Computed values

1. Nb<sub>2</sub>S in P4/nmm, [110] axis strained uniaxially by +1%: HSE06+D3(BJ) volume 15.9 Å³ per atom